Calculated properties

Crystal; Symmetry; System; Functional; Remark; Result
tetragonal rubidium potassium tin chloride RbKSnCl6; I-4; -; PBEsol; doubtful; hole mass (harmonic mean over directions) 2.270 m_e
CrSiO3; Pmma; -; rev-vdW-DF2; "not the ground state; doubtful"; hole mass (harmonic mean over directions) 3.399 m_e
trigonal zirconium platinum nickel germanide Zr3Pt2NiGe3; P3m1; ε_biax = -1% in the (11-20) plane; r²SCAN+SOC; -; "hole mass (harmonic mean over directions) 0.467 m_e; energy relative to the unstrained cell 3.240 meV/atom; mean in-plane stress, positive in tension -2.827 GPa"
monoclinic Cl3F3GeSi; C2/m; -; r²SCAN+D3(BJ); doubtful; hole mass (harmonic mean over directions) 1.761 m_e
tetragonal ordered BeS0.5Se0.5; I-42d; -; PBEsol; -; hole mass (harmonic mean over directions) 0.532 m_e
triclinic C4H4Cl2; P-1; -; TASK; doubtful; hole mass (harmonic mean over directions) 3.894 m_e
rhombohedral yttrium gallium aluminum phosphide Y3GaAl3P7; R3m; -; r2SCAN; doubtful; hole mass (harmonic mean over directions) 0.529 m_e
orthorhombic C13H6F4O4Se; P212121; -; LDA; -; hole mass (harmonic mean over directions) 5.138 m_e
tetragonal ordered MgSn0.5Si0.5As2; I-4; -; GLLB-SC; -; hole mass (harmonic mean over directions) 0.372 m_e
dry ice (CO2); -; P = 2 GPa; HSE06+D3; doubtful; hole mass (harmonic mean over directions) 3.857 m_e
SnO2; P63/mmc; -; r2SCAN; doubtful; hole mass (harmonic mean over directions) 3.513 m_e
Kr; Fm-3m; +3% biaxial strain in the (111) plane; mBEEF; doubtful; hole mass (harmonic mean over directions) 3.011 m_e
tetragonal magnesium carbide MgC2; P42/mnm; -; PBEsol; -; hole mass (harmonic mean over directions) 1.416 m_e
cubic cesium lithium aluminum hydride Cs2LiAlH6; Fm-3m; -; TASK; -; "hole mass (harmonic mean over directions) 1.067 m_e; median energy of the optical transitions 9.703 eV"
monoclinic AlMg2NaS3Se; Cm; (010) plane strained biaxially by +2%, remaining dimensions unchanged; r2SCAN; doubtful; hole mass (harmonic mean over directions) 2.012 m_e
Ba3ZrTi2O9; Amm2; -1% biaxial strain in the (001) plane; PBEsol; doubtful; hole mass (harmonic mean over directions) 1.239 m_e